CaTiS3 in Pnma, holes by r2SCAN+SOC (remark: The undoped crystal's own electrons and holes change the coefficient by 10 μV/K or more up to 10¹⁸ per cm³ at 600 K and up to 10¹⁹ at 900 K, and the second set's often at heavier doping and lower temperature too. Those values, of which some even have their sign reversed, hang on the gap, and on giving electrons and holes the same relaxation time. r2SCAN usually makes a gap too narrow. HSE06 gives these bands a gap of 1.00 eV) => highest power factor over relaxation time (900 K) 43 ×10¹⁰ W/(m K² s)
rhombohedral Ge₄As₂Te₇ in R3̄m, rhombohedral, holes in the valence band by r2SCAN+SOC (remark: The undoped crystal's own electrons and holes change the coefficient by 10 μV/K or more up to 10¹⁸ per cm³ at 300 K, up to 10¹⁹ at 600 K and up to 10²⁰ at 900 K, and the second set's often at heavier doping and lower temperature too. Those values hang on the gap, and on giving electrons and holes the same relaxation time. r2SCAN can close a real gap) => highest power factor over relaxation time (300 K) 24 ×10¹⁰ W/(m K² s), highest power factor over relaxation time (600 K) 51 ×10¹⁰ W/(m K² s), highest power factor over relaxation time (900 K) 63 ×10¹⁰ W/(m K² s)
rhombohedral barium cyanate in R3̄c, rhombohedral, holes in the valence band by r2SCAN+SOC (remark: The holes are so heavy that they may hop rather than move in bands, which the calculation assumes) => highest power factor over relaxation time (600 K) 4.7 ×10¹⁰ W/(m K² s), highest power factor over relaxation time (900 K) 4.3 ×10¹⁰ W/(m K² s)
trigonal ordered Mg₀.₂Zn₀.₈S in P3m1, trigonal, conduction electrons by r2SCAN+SOC => highest power factor over relaxation time (300 K) 1.7 ×10¹⁰ W/(m K² s), highest power factor over relaxation time (600 K) 4.2 ×10¹⁰ W/(m K² s), highest power factor over relaxation time (900 K) 8.3 ×10¹⁰ W/(m K² s)
triclinic arsenic selenide in P1̄, triclinic, conduction electrons by HSE06+SOC => highest power factor over relaxation time (900 K) 25 ×10¹⁰ W/(m K² s)
tetragonal Ag₄TeO₅ in I4/m, tetragonal, holes in the valence band by HSE06+SOC => highest power factor over relaxation time (300 K) 25 ×10¹⁰ W/(m K² s), highest power factor over relaxation time (600 K) 31 ×10¹⁰ W/(m K² s), highest power factor over relaxation time (900 K) 33 ×10¹⁰ W/(m K² s)
tetragonal TiAg₄Se₄ in I4̄2m, tetragonal, conduction electrons by HSE06+SOC => highest power factor over relaxation time (300 K) 8.7 ×10¹⁰ W/(m K² s), highest power factor over relaxation time (600 K) 15 ×10¹⁰ W/(m K² s), highest power factor over relaxation time (900 K) 20 ×10¹⁰ W/(m K² s)
rhombohedral Sn₃Bi₂Te₂S₄ in R3̄m, rhombohedral, holes in the valence band by HSE06+SOC => highest power factor over relaxation time (300 K) 17 ×10¹⁰ W/(m K² s), highest power factor over relaxation time (600 K) 34 ×10¹⁰ W/(m K² s), highest power factor over relaxation time (900 K) 44 ×10¹⁰ W/(m K² s)
monoclinic BaBOF₃ in P2₁/c, monoclinic, conduction electrons by HSE06+SOC => highest power factor over relaxation time (with a coefficient of at least 100 microvolt per K, 600 K) 11 ×10¹⁰ W/(m K² s)
tetragonal Cu₃AsO₄ in I4̄2m, tetragonal, holes in the valence band by HSE06+SOC => highest power factor over relaxation time (300 K) 20 ×10¹⁰ W/(m K² s), highest power factor over relaxation time (600 K) 25 ×10¹⁰ W/(m K² s), highest power factor over relaxation time (900 K) 22 ×10¹⁰ W/(m K² s)
BaSbF5 in Pbcm, holes by r2SCAN+SOC => highest power factor over relaxation time (600 K) 10 ×10¹⁰ W/(m K² s)
monoclinic Sc₂GeO₅ in C2/c, monoclinic, holes in the valence band by HSE06+SOC => highest power factor over relaxation time (300 K) 9.8 ×10¹⁰ W/(m K² s), highest power factor over relaxation time (600 K) 11 ×10¹⁰ W/(m K² s), highest power factor over relaxation time (900 K) 11 ×10¹⁰ W/(m K² s)
hexagonal magnesium oxide in P6₃/mmc, hexagonal, conduction electrons by r2SCAN+SOC => highest power factor over relaxation time (300 K) 2.6 ×10¹⁰ W/(m K² s), highest power factor over relaxation time (600 K) 6.7 ×10¹⁰ W/(m K² s), highest power factor over relaxation time (900 K) 11 ×10¹⁰ W/(m K² s)
rhombohedral magnesium sulfide in R3m, rhombohedral, holes in the valence band by HSE06+SOC => highest power factor over relaxation time (with a coefficient of at least 100 microvolt per K, 300 K) 7.8 ×10¹⁰ W/(m K² s)
rhombohedral Al₄Zr₃C₆ in R3̄m, rhombohedral, conduction electrons by r2SCAN+SOC (remark: The undoped crystal's own electrons and holes change the coefficient by 10 μV/K or more up to 10²¹ per cm³ at 300 K, up to 10²¹ at 600 K and up to 10²¹ at 900 K, and the second set's often at heavier doping and lower temperature too. Those values, of which some even have their sign reversed, hang on the overlap, and on giving electrons and holes the same relaxation time. r2SCAN can close a real gap. HSE06 gives these bands no gap) => highest power factor over relaxation time (300 K) 0.041 ×10¹⁰ W/(m K² s)
rhombohedral Sb₄Se₃ in R3̄m, rhombohedral, conduction electrons by HSE06+SOC => highest power factor over relaxation time (300 K) 13 ×10¹⁰ W/(m K² s), highest power factor over relaxation time (600 K) 27 ×10¹⁰ W/(m K² s), highest power factor over relaxation time (900 K) 34 ×10¹⁰ W/(m K² s)
orthorhombic Na₂S·5H₂O in Cmcm, orthorhombic, holes in the valence band by HSE06+SOC (remark: The holes are so heavy that they may hop rather than move in bands, which the calculation assumes) => highest power factor over relaxation time (300 K) 16 ×10¹⁰ W/(m K² s), highest power factor over relaxation time (600 K) 18 ×10¹⁰ W/(m K² s), highest power factor over relaxation time (900 K) 17 ×10¹⁰ W/(m K² s)
YScO3 in P63/mmc, holes by r2SCAN+SOC => highest power factor over relaxation time (900 K) 69 ×10¹⁰ W/(m K² s)
trigonal In₄Sc₂O₉ in P3̄c1, trigonal, holes in the valence band by r2SCAN+SOC => highest power factor over relaxation time (300 K) 12 ×10¹⁰ W/(m K² s), highest power factor over relaxation time (600 K) 21 ×10¹⁰ W/(m K² s), highest power factor over relaxation time (900 K) 23 ×10¹⁰ W/(m K² s)
hexagonal Zn₂CuSr₂P₃ in P6₃/mmc, hexagonal, conduction electrons by r2SCAN+SOC (remark: The undoped crystal's own electrons and holes change the coefficient by 10 μV/K or more up to 10¹⁹ per cm³ at 600 K and up to 10²⁰ at 900 K, and the second set's often at heavier doping and lower temperature too. Those values, of which some even have their sign reversed, hang on the gap, and on giving electrons and holes the same relaxation time. r2SCAN usually makes a gap too narrow. HSE06 gives these bands a gap of 0.81 eV) => highest power factor over relaxation time (300 K) 20 ×10¹⁰ W/(m K² s), highest power factor over relaxation time (600 K) 55 ×10¹⁰ W/(m K² s), highest power factor over relaxation time (900 K) 89 ×10¹⁰ W/(m K² s)
orthorhombic strontium orthostannate in Cmce, orthorhombic, holes in the valence band by HSE06+SOC => highest power factor over relaxation time (300 K) 13 ×10¹⁰ W/(m K² s), highest power factor over relaxation time (600 K) 18 ×10¹⁰ W/(m K² s), highest power factor over relaxation time (900 K) 20 ×10¹⁰ W/(m K² s)
orthorhombic-I zirconium dioxide in Pbca, orthorhombic, conduction electrons by r2SCAN+SOC => highest power factor over relaxation time (900 K) 28 ×10¹⁰ W/(m K² s)
hexagonal AlMgY₃S₇ in P6₃, hexagonal, holes in the valence band by HSE06+SOC => highest power factor over relaxation time (900 K) 24 ×10¹⁰ W/(m K² s)
triclinic P₂S₇ in P1̄, triclinic, holes in the valence band by r2SCAN+SOC => highest power factor over relaxation time (900 K) 18 ×10¹⁰ W/(m K² s)